First-principles data

With r²SCAN+rVV10, we obtain for the reaction O-AlMe2* + O → O-AlMe(CH2)* + OH (hydrogen abstraction by a radical; following O-H* + AlMe3 → O-AlMe2* + CH4; the grafted Al is bonded to one O and one OH of the surface) on α-cristobalite SiO2(101) with 4.9 single silanols per nm² (1.63 nm² cell) (remark: not checked against measurements) a forward reaction barrier from the adsorbed state of 0.04 eV, a ΔETS with reactants at infinite separation as reference of -0.49 eV, a ΔE‡_rev (adsorbed products) of 0.24 eV and an overall energy barrier including desorption (largest rise from any state to a later one) of 0.42 eV.
Calculations on the reaction H2 → H* + H* on bare C54 TiSi2(001) surface (slab cell with a surface area of 1.57 nm²) with r²SCAN+rVV10 (remark: this method missed its lab check on barriers; the slab has a lower form) yield a transition-state energy relative to the adsorbed state of 0.38 eV and a ΔE‡ relative to the separated reactants of -0.05 eV.
With HSE06-D3(BJ)//r²SCAN+rVV10, we obtain for the reaction Sn (adatom) + Si (top layer) → Sn (top layer) + Si (adatom) (an adatom's exchange into the top layer) on clean strained Si(001)-(2×1), ε∥ = −1.5% (lateral cell area of 2.29 nm²) (remark: not checked against measurements; a bare dimer is flat rather than buckled in some state; a spin crossing wasn't calculated) an activation energy from an intermediate of 1.42 eV, an activation energy of the reverse reaction of 1.14 eV and a ΔE‡_overall, largest rise from any state to a subsequent one of 1.42 eV.
Calculations on the reaction Ti-O + NH3 → Ti-NH2 + H-O of one molecule with one Ti-O bond in vitreous TiO2 (for one 1.92 Å Ti–O bond chosen for its low-energy transition state, attacked Ti coordinated by 5 O, leaving O by 3 Ti, Ti–O–Ti angles 105° and 114° to that bond) with PBE0-D3(BJ) on r²SCAN+rVV10 geometries (remark: barely checked against measurements; a learned potential made the glass; other bonds change too; probably about 0.2 eV too low, to judge by coupled cluster on molecules; the search is unsure in glasses with a metal; includes the molecule's move from another atom, where it may react more easily; the attacked bond doesn't fully break) yield an activation energy Ea from the lowest-energy pre-reaction state at the bond of 1.12 eV.
With rev-vdW-DF2//r²SCAN+rVV10, we obtain for the reaction N-[C4H8O]* + Ru(EtCp)(dmpd) → N-Ru(EtCp)* + [C4H8O]dmpd* (Ru(EtCp)(dmpd) = (2,4-dimethylpentadienyl)(ethylcyclopentadienyl)ruthenium) at a full inhibitor layer of butanal (bound by butanal → C4H8O*; 0.9 per nm²) on amorphous Si3N4 with 4.3 NH2 and 4.3 NH per nm² (1.16 nm² cell) (remark: not checked against measurements; crowded by its periodic images; from a constrained structure, not a true saddle; its edge-sharing tetrahedra may be unusually reactive; one patch of a glass that a learned potential made; the slab has a lower form) a transition-state energy relative to the adsorbed state of 6.30 eV.
Calculations on the reaction C2H5* → H* + C2H4(g) (β-hydride elimination; the group's β H atom goes to the C atom that bore the alkyl) at two neighbouring top atoms (C-C2H5 and C-H) on 4H-SiC(000-1), otherwise H-terminated (lateral cell area of 0.98 nm²) with r²SCAN+rVV10 (remark: not checked against measurements; a lower path may exist) yield an Ea of 4.01 eV and a ΔE‡_rev (adsorbed products) of 3.27 eV.
Calculations on the reaction Ge-H* + Si2H6 → Ge-SiH3* + SiH4 on Si0.5Ge0.5(100)-(2×1):H (1 H per dimer atom) (slab cell with a surface area of 1.22 nm²) with ωB97M-V//r²SCAN+rVV10 (remark: r2SCAN+rVV10 missed its lab check on barriers; one random arrangement of the alloy) yield a transition-state energy relative to the adsorbed state of 2.56 eV and a ΔE‡ relative to the separated reactants of 2.06 eV.
With HSE06-D3(BJ)//r²SCAN+rVV10 with a ωB97M-V cluster correction, we obtain for the reaction H2S(g) → SH* + H* (dissociative adsorption) at two bonded surface atoms (bare Si and bare Si) on H/Si(110) surface, H-covered everywhere but the reaction site (lateral cell area of 1.25 nm²) (remark: r2SCAN+rVV10 missed its lab check on barriers) a forward reaction barrier from the adsorbed state of 0.34 eV, a ΔETS with reactants at infinite separation as reference of -0.54 eV and an activation energy of the reverse reaction of 2.26 eV.
Calculations on the reaction pyrrole → NC4H4* + H* (by N-H scission) on amorphous Al2O3 film surface with an areal OH density of 7.2/nm² (slab cell with a surface area of 1.11 nm²) with ωB97M-V//r²SCAN+rVV10 (remark: r2SCAN+rVV10 missed its lab check on barriers; includes a surface proton's move; one patch of a glass that a learned potential made; the slab has a lower form) yield a transition-state energy relative to the adsorbed state of 1.28 eV.
With optB88-vdW//r²SCAN+rVV10, we obtain for the reaction [C4H10O3P]* + Ru(PhEt)(Et-chd) → [C4H10O3P]Ru(PhEt)* + Et-chd (Ru(PhEt)(Et-chd) = (1-ethyl-1,4-cyclohexadiene)(ethylbenzene)ruthenium) at a full inhibitor layer of butylphosphonic acid (bound by BuPO3H2 → PC4H10O3* + ½ H2; 5.6 per nm²), less one molecule per cell, on clean TiN(100) (slab cell with a surface area of 1.78 nm²) (remark: not checked against measurements; from a constrained structure, not a true saddle; its electronic state is in doubt) a transition-state energy relative to the adsorbed state of 5.71 eV.
With r²SCAN+rVV10, we obtain for the reaction Si-O + NH3 → Si-NH2 + H-O of one molecule with one Si-O bond in organosilicate glass (SiCOH) with 25% of the bridging O atoms replaced by CH2 (Si32C16O48H32 supercell) (for the bond with the lowest-energy transition state found) (remark: barely checked against measurements; the glass is a bond-switching model; probably about 0.2 eV too low, to judge by coupled cluster on molecules) an activation energy Ea from the lowest-energy pre-reaction state at the bond of 1.40 eV.
With HSE06-D3(BJ)//r²SCAN+rVV10, we obtain for the reaction OH* + CF3COOH → O2CCF3* + H2O (surface group's replacement) on hydroxylated rutile SnO2(110) with terminal OH at 4.7 nm⁻² and bridging OH at 4.7 nm⁻² (lateral cell area of 1.29 nm²) (remark: not checked against measurements; sensitive to the slab's thickness) a forward reaction barrier from the adsorbed state of 0.98 eV, a ΔETS with reactants at infinite separation as reference of 0.13 eV and a ΔE‡_rev (adsorbed products) of 0.89 eV.
With r²SCAN on r²SCAN+rVV10 geometries, we obtain for the reaction Ge-O + H2O → Ge-OH + H-O of one molecule with one Ge-O bond in amorphous GeO2 (at one 1.76 Å bond picked as typical, with the attacked Ge bonded to 4 O, and the leaving O to 2 Ge at an angle of 126° to the bond) (remark: barely checked against measurements; a learned potential made the glass; other bonds change too; probably about 0.2 eV too low, to judge by coupled cluster on molecules; the highest of 2 saddles; includes the molecule's move from another atom, where it may react more easily) an activation energy Ea from the lowest-energy pre-reaction state at the bond of 1.45 eV.
Calculations on the ligand transfer F* + SiCl4 → Cl* + SiFCl3, which hands Cl to a top Al atom (originally bonded to 6 F; already with 1 Cl in place of as many F) on α-AlF3(01-12) at its sixfold-coordinated site (A = 1.92 nm² per surface cell) with RPBE//r²SCAN+rVV10 (remark: r2SCAN+rVV10 missed its lab check on barriers) yield an intrinsic barrier from the adsorbed state of 2.13 eV, a saddle-point energy relative to the separated reactants of 2.46 eV and a barrier for the reverse step, starting from the adsorbed products of 1.25 eV.
Calculations on the reaction O-H* + Si(nPr)(OMe)3 → O-Si(nPr)(OMe)2* + MeOH (first ligand exchange) on hydroxylated monoclinic-phase HfO2 (-111), OH site density 2.3 per nm² terminal plus 2.3 per nm² bridging (lateral cell area of 1.31 nm²) with ωB97M-V//r²SCAN+rVV10 (remark: r2SCAN+rVV10 missed its lab check on barriers; a lower path may exist) yield a forward reaction barrier from the adsorbed state of 0.81 eV, a ΔETS with reactants at infinite separation as reference of -1.52 eV, a ΔE‡_rev (adsorbed products) of 1.49 eV and an overall energy barrier including desorption (largest rise from any state to a later one) of 1.22 eV.
Calculations on the reaction Te (adatom) + Si (top layer) → Te (top layer) + Si (adatom) (an adatom's exchange into the top layer) on clean Si(001)-2×1 (2.36 nm² cell) with r²SCAN+rVV10 (remark: not checked against measurements; a structure isn't fully relaxed) yield an Ea of 1.96 eV and an activation energy of the reverse reaction of 1.12 eV.
With rev-vdW-DF2//r²SCAN+rVV10, we obtain for the reaction benzotriazole → C6H4N3* + H* (by C-H scission) on clean Ru(0001) surface (slab cell with a surface area of 1.01 nm²) (remark: r2SCAN+rVV10 missed its lab check on barriers) a transition-state energy relative to the adsorbed state of 0.93 eV and a ΔE‡ relative to the separated reactants of -1.79 eV.
Calculations on the reaction N (adatom) + Si (top layer) → N (top layer) + Si (adatom) (an adatom's exchange into the top layer) on clean Si(001)-2×1, strained by +3.0% in its plane (2.51 nm² cell) with RPBE//r²SCAN+rVV10 (remark: not checked against measurements; a bare dimer is flat rather than buckled in some state; its electronic state is in doubt; on this stretched face a flat dimer may be lower) yield an Ea of 1.11 eV and a barrier for the back reaction out of an intermediate of 0.77 eV.
With r²SCAN+rVV10, we obtain for the reaction MeSH → SMe* + H* (by S-H scission; MeSH = methanethiol) on clean Mo(110) surface (slab cell with a surface area of 1.12 nm²) (remark: this method missed its lab check on barriers) a transition-state energy relative to the adsorbed state of 0.17 eV and a ΔE‡ relative to the separated reactants of -1.63 eV.
With rev-vdW-DF2//r²SCAN+rVV10, we obtain for the etch step *NbF3 + *F → NbF4(g) (the Nb is an adatom, and takes F from the terrace) on Nb(110) with 7.3 F/nm² on the terrace (A = 1.23 nm² per surface cell) (remark: not checked against measurements; the saddle may be that of another motion) an Ea of 0.29 eV and a barrier for the reverse step, starting from the adsorbed products of 0.35 eV.
Calculations on the ligand transfer F* + TiCl4 → Cl* + TiFCl3, which hands Cl to a top Al atom (originally bonded to 4 F and 2 O) on amorphous form of AlOF (A = 1.39 nm² per surface cell) with ωB97M-V//r²SCAN+rVV10 (remark: r2SCAN+rVV10 missed its lab check on barriers; a higher saddle may lie on the way; a lower path may exist; one site of one small amorphous model; the barrier may be largely the molecule's release from another site; the starting site has a lower form) yield an intrinsic barrier from the adsorbed state of 1.58 eV, a saddle-point energy relative to the separated reactants of 0.04 eV and a barrier for the reverse step, starting from the adsorbed products of 0.60 eV.
Calculations on the etch step *AlF + *F → AlF2(g) (the Al is an adatom, and takes F from the terrace) on Al(111) with 3.6 F/nm² on the terrace (A = 1.10 nm² per surface cell) with rev-vdW-DF2//r²SCAN+rVV10 (remark: not checked against measurements; a lower path may exist; the saddle may be that of another motion) yield an Ea of 0.12 eV and a barrier for the reverse step, starting from the adsorbed products of 0.64 eV.
With r²SCAN+rVV10, we obtain for the etch step HF(g) → F (on 1 Ga) + H (on 1 O) (HF splitting its H-F bond, starting over Ga and O) on amorphous InGaZnO4 with 6.9 OH per nm² (1.16 nm² cell) (remark: not checked against measurements; one patch of a glass that a learned potential made; the surface is metastable, as it has a lower form) an intrinsic barrier from the adsorbed state of 0.27 eV, a saddle-point energy relative to the separated reactants of -0.55 eV and an activation energy of the reverse reaction of 0.42 eV.
With r²SCAN+rVV10, we obtain for the reaction H* + H* → H2(g) (recombinative desorption) with one atom from each of two neighbouring top atoms that aren't dimerised (GeH-H and GeH-H) on H-terminated Ge(001)-(2×1) under +1.5% biaxial strain (lateral cell area of 2.64 nm²) (remark: this method missed its lab check on barriers; a lower path may exist) an Ea of 2.05 eV and a ΔE‡_rev (adsorbed products) of 2.07 eV.